Computed values

[PBEsol] HfRhPtIn, (100) film, about 8 Å thick, with Pb for the outermost In: mean nearest-neighbor separation = 2.754 angstrom, thickness t measured between outermost atomic centres = 7.250 angstrom, nearest-neighbour distance from a substitution site to the rest of the slab = 2.962 angstrom
[r2SCAN] BiCuS2 (10-10) surface [R-3m, rhombohedral], 10.8 Å film: mean nearest-neighbor separation = 2.271 angstrom, film thickness t from the outermost nuclear positions = 11.62 angstrom, shortest interatomic contact = 2.106 angstrom
[HSE06] B2CS [I-42d], (110) surface, 10.2 Å film: mean nearest-neighbor separation = 1.657 angstrom, film thickness t from the outermost nuclear positions = 9.236 angstrom, shortest interatomic contact = 1.465 angstrom
[PBEsol] TaCrC2 (110) surface [P4/mmm, tetragonal], 8.6 Å film: mean nearest-neighbor separation = 2.046 angstrom, film thickness t from the outermost nuclear positions = 6.539 angstrom, shortest interatomic contact = 1.916 angstrom